Q: What does MS-B86bl give for tetragonal Al$_{3}$NiRh$_{2}$ (110) [P4/mmm, #123] (8.4 Å thick)?
A: The density of states N(E) averaged over approximately E$_{F}$ ± 0.2 eV is 0.405 states/eV per atom.

Q: What does DFT-LDA give for cubic ZnCoRuTa [F-43m, #216]?
A: The density of states N(E) averaged over approximately E$_{F}$ ± 0.2 eV is 0.176 states/eV per atom and the mean carrier speed at the Fermi energy is 3.658 10⁵ m/s.

Q: What does DFT-LDA give for tetragonal AuZr [P4/nmm, #129]?
A: The density of states N(E) averaged over approximately E$_{F}$ ± 0.2 eV is 0.554 states/eV per atom and the mean carrier speed at the Fermi energy is 4.911 10⁵ m/s.

Task: estimate the vdW-DF-cx result for a (11-20) surface slab of BiSnNi (~8 Å thick, indexed on the ordered crystal's axes, outermost Sn replaced by Pb) (remark: doubtful).
Answer: density of states N(E) averaged over approximately E$_{F}$ ± 0.2 eV 0.536 states/eV per atom

Task: estimate the HSE06 hybrid DFT result for monoclinic AlAg$_{2}$ (100) [C2/c, #15] (7.1 Å thick).
Answer: density of states N(E) averaged over approximately E$_{F}$ ± 0.2 eV 0.226 states/eV per atom

Task: estimate the r2SCAN meta-GGA result for the (001) surface of Mg8Rh2Au [C2/m] (6.2 Å film).
Answer: density of states N(E) averaged over approximately E$_{F}$ ± 0.2 eV 0.449 states/eV per atom

Task: estimate the r2SCAN+SOC result for tetragonal SnCu$_{3}$ (100) [I4/mmm, #139] (5.7 Å thick) (remark: doubtful).
Answer: density of states N(E) averaged over approximately E$_{F}$ ± 0.2 eV 0.405 states/eV per atom

Task: estimate the GGA-PBEsol result for cubic AgPdZrMg [F-43m, #216].
Answer: density of states N(E) averaged over approximately E$_{F}$ ± 0.2 eV 0.773 states/eV per atom, mean carrier speed at the Fermi energy 4.016 10⁵ m/s, G$_{H}$ 34.25 GPa, polycrystalline Young's modulus (Hill) 93.74 GPa, C11 148.1 GPa and C12 104.0 GPa

Task: estimate the MGGAC result for hexagonal Al$_{6}$Zn$_{2}$Ni (10-10) [P-62m, #189] (6.0 Å thick).
Answer: density of states N(E) averaged over approximately E$_{F}$ ± 0.2 eV 0.321 states/eV per atom

Task: estimate the r2SCAN+SOC result for hexagonal Ag$_{6}$Y$_{2}$Ca (10-10) [P6/mmm, #191] (21.0 Å thick).
Answer: density of states N(E) averaged over approximately E$_{F}$ ± 0.2 eV 0.648 states/eV per atom

Q: What does DFT-LDA give for hexagonal ZnMg$_{5}$ (11-20) [P-6m2, #187] (6.3 Å thick)?
A: The density of states N(E) averaged over approximately E$_{F}$ ± 0.2 eV is 0.423 states/eV per atom.

Q: What does r2SCAN meta-GGA give for monoclinic Mo$_{6}$W$_{3}$Nb (010) [P2$_{1}$/m, #11] (4.4 Å thick)?
A: The density of states N(E) averaged over approximately E$_{F}$ ± 0.2 eV is 1.009 states/eV per atom.

Task: estimate the GGA-PBEsol result for monoclinic Cu$_{3}$Ni$_{7}$ [C2/m, #12].
Answer: density of states N(E) averaged over approximately E$_{F}$ ± 0.2 eV 1.235 states/eV per atom, spin polarization P close to the Fermi level -58.42 %, G$_{H}$ 88.08 GPa, polycrystalline Young's modulus (Hill) 232.0 GPa, maximum site-projected spin moment 0.473 μ_B and polycrystalline Poisson's ratio ν (Hill average) 0.317

Task: estimate the DFT-LDA result for a (11-20) surface slab of YMg$_{2}$As$_{2}$ (~11 Å thick, indexed on the ordered crystal's axes, outermost Mg replaced by Cd).
Answer: density of states N(E) averaged over approximately E$_{F}$ ± 0.2 eV 0.309 states/eV per atom

Task: estimate the r2SCAN meta-GGA result for orthorhombic PtBa$_{2}$Si (010) [Amm2, #38] (10.1 Å thick).
Answer: density of states N(E) averaged over approximately E$_{F}$ ± 0.2 eV 0.721 states/eV per atom

Task: estimate the r2SCAN meta-GGA result for the (110) surface of Ti5Co4Al [P4/mmm] (4.1 Å film) (remark: doubtful).
Answer: density of states N(E) averaged over approximately E$_{F}$ ± 0.2 eV 0.640 states/eV per atom, spin polarization P close to the Fermi level -0.84 % and maximum site-projected spin moment 1.241 μ_B

Task: estimate the N12 result for Ba2LuWO6 (110) [Fm-3m] (11.7 Å film).
Answer: density of states N(E) averaged over approximately E$_{F}$ ± 0.2 eV 0.415 states/eV per atom

Experimentally, FeMnAs (tetragonal, P4/nmm) has an ordered moment of 3.6 μB (for Mn, 290 K).
Task: estimate the r2SCAN meta-GGA result for hexagonal FeMnAs [P-62m, #189].
Answer: density of states N(E) averaged over approximately E$_{F}$ ± 0.2 eV 0.367 states/eV per atom, spin polarization P close to the Fermi level 39.60 % and maximum site-projected spin moment 3.505 μ_B

Task: estimate the MS-PBEl result for tetragonal NiThSi [I4$_{1}$md, #109].
Answer: density of states N(E) averaged over approximately E$_{F}$ ± 0.2 eV 0.853 states/eV per atom

Q: What does SOGGA give for tetragonal HfGeTe [P4/nmm, #129]?
A: The density of states N(E) averaged over approximately E$_{F}$ ± 0.2 eV is 0.211 states/eV per atom.

Task: estimate the GGA-PBEsol result for a (100) surface slab of Zn$_{2}$BaSb$_{2}$ (~13 Å thick, indexed on the ordered crystal's axes, outermost Zn replaced by Cd).
Answer: density of states N(E) averaged over approximately E$_{F}$ ± 0.2 eV 0.446 states/eV per atom

Task: estimate the HISS result for trigonal PtIr$_{2}$ (0001) [P-3m1, #164] (13.4 Å thick).
Answer: density of states N(E) averaged over approximately E$_{F}$ ± 0.2 eV 0.963 states/eV per atom

Q: What does r2SCAN meta-GGA give for a (11-20) surface slab of CuO$_{2}$Br (≈9-Å-thick layer, indices in the ordered crystal's lattice basis)?
A: The density of states N(E) averaged over approximately E$_{F}$ ± 0.2 eV is 0.533 states/eV per atom, the spin polarization P close to the Fermi level is -13.02 % and the maximum site-projected spin moment is 0.669 μ_B.

Q: What does vdW-DF2 give for tetragonal RuW$_{2}$Ta$_{3}$ (110) [P4/mmm, #123] (6.8 Å thick)?
A: The density of states N(E) averaged over approximately E$_{F}$ ± 0.2 eV is 1.118 states/eV per atom.